Simulation summary

crystal	theory	energy from the start [eV]
Si: the Si(001) surface with 2 Sn and 1 H added, structure 536d69	PBEsol	-0.34